DFT results

## In2GaAl2Sb5 in I-4m2, #119
PET-OMAD-S (machine-learned potential) results
G_VRH: 23.58 GPa
Young's modulus (Voigt–Reuss–Hill average): 60.47 GPa
elastic stiffness c11: 82.32 GPa
elastic stiffness c12: 20.49 GPa
elastic stiffness c13: 36.28 GPa
elastic stiffness c33: 65.90 GPa

## TaPt2Pd in Pmmn
SevenNet-l3i5 (machine-learned potential) results
G_VRH: 53.78 GPa
Young's modulus (Voigt–Reuss–Hill average): 150.8 GPa
ν (Hill average): 0.402
longitudinal acoustic velocity (polycrystalline average): 4.309 km s⁻¹
isotropic aggregate VS: 1.742 km s⁻¹
Debye characteristic temperature from elastic data: 233.7 K

## PtCo4Ni3 in P3m1, #156
PET-OMat-S (machine-learned potential) results
G_VRH: 91.75 GPa
Young's modulus (Voigt–Reuss–Hill average): 239.3 GPa
elastic stiffness c11: 355.7 GPa
elastic stiffness c12: 153.7 GPa
elastic stiffness c13: 113.2 GPa
elastic stiffness c33: 360.8 GPa

## Lu2Co2O3Se2 in I4/mmm, #139
PET-OMat-S (machine-learned potential) results
remark: not the ground state
G_VRH: 30.11 GPa
Young's modulus (Voigt–Reuss–Hill average): 81.19 GPa
elastic stiffness c11: 192.7 GPa
elastic stiffness c12: 87.30 GPa
elastic stiffness c13: 59.21 GPa
elastic stiffness c33: 87.35 GPa

## Ir8AgAu in P2/m, #10
PET-OMat-S (machine-learned potential) results
G_VRH: 114.0 GPa
Young's modulus (Voigt–Reuss–Hill average): 298.0 GPa
ν (Hill average): 0.307
longitudinal acoustic velocity (polycrystalline average): 4.494 km s⁻¹
isotropic aggregate VS: 2.370 km s⁻¹
Debye characteristic temperature from elastic data: 319.3 K

## NOBr in Pnma
DFT (LDA) results
G_VRH: 10.62 GPa
Young's modulus (Voigt–Reuss–Hill average): 27.90 GPa
ν (Hill average): 0.313

## BBr3 in P6_3/m, #176, external pressure of 8 GPa
rev-vdW-DF2 results
G_VRH: 24.20 GPa
Young's modulus (Voigt–Reuss–Hill average): 62.43 GPa
elastic stiffness c11: 100.0 GPa
elastic stiffness c12: 31.31 GPa
elastic stiffness c13: 27.32 GPa

## LiLa2AuO2Se2 in P-4m2, #115
MACE-MPA-0+D3(BJ) (machine-learned potential) results
G_VRH: 25.78 GPa
Young's modulus (Voigt–Reuss–Hill average): 68.97 GPa
elastic stiffness c11: 145.2 GPa
elastic stiffness c12: 50.84 GPa
elastic stiffness c13: 50.87 GPa
elastic stiffness c33: 75.23 GPa

## CoAu2CuIn in P3m1, #156
MACE-MPA-0 (machine-learned potential) results
G_VRH: 20.20 GPa
Young's modulus (Voigt–Reuss–Hill average): 56.64 GPa
elastic stiffness c11: 131.2 GPa
elastic stiffness c12: 92.15 GPa
elastic stiffness c13: 65.42 GPa
elastic stiffness c33: 154.4 GPa

## CH3N3O2Se in P-1, #2
rVV10 results
G_VRH: 6.82 GPa
Young's modulus (Voigt–Reuss–Hill average): 17.96 GPa
ν (Hill average): 0.317

## LaPd5 in F-43m, #216
SevenNet-0 (machine-learned potential) results
G_VRH: 30.31 GPa
Young's modulus (Voigt–Reuss–Hill average): 83.56 GPa
elastic stiffness c11: 143.1 GPa
elastic stiffness c12: 100.3 GPa
elastic stiffness c44: 38.24 GPa
ν (Hill average): 0.378

## Co3Pt4Cu5 in P3m1
EAM (force field) results
G_VRH: 46.94 GPa
Young's modulus (Voigt–Reuss–Hill average): 128.4 GPa
elastic stiffness c11: 229.6 GPa
elastic stiffness c12: 148.9 GPa
elastic stiffness c13: 111.3 GPa
elastic stiffness c33: 260.8 GPa

## La2Pd4As3Sb in P-4m2, #115
PET-OMat-S (machine-learned potential) results
G_VRH: 25.76 GPa
Young's modulus (Voigt–Reuss–Hill average): 71.23 GPa
elastic stiffness c11: 127.8 GPa
elastic stiffness c12: 75.75 GPa
elastic stiffness c13: 94.47 GPa
elastic stiffness c33: 131.6 GPa

## In2Ga2PSb3 in P-4m2, #115
N12 results
G_VRH: 29.18 GPa
Young's modulus (Voigt–Reuss–Hill average): 73.50 GPa
elastic stiffness c11: 94.74 GPa
elastic stiffness c12: 20.62 GPa
elastic stiffness c13: 37.24 GPa
elastic stiffness c33: 79.08 GPa

## InScN2 in P-3m1, #164
r2SCAN+rVV10 results
G_VRH: 64.30 GPa
Young's modulus (Voigt–Reuss–Hill average): 170.4 GPa
elastic stiffness c11: 230.2 GPa
elastic stiffness c12: 159.9 GPa
elastic stiffness c13: 107.2 GPa

## NiCu15 in P-6m2
SevenNet-0 (machine-learned potential) results
G_VRH: 40.91 GPa
Young's modulus (Voigt–Reuss–Hill average): 112.0 GPa
elastic stiffness c11: 192.9 GPa
elastic stiffness c12: 116.6 GPa
elastic stiffness c13: 108.7 GPa
elastic stiffness c33: 230.0 GPa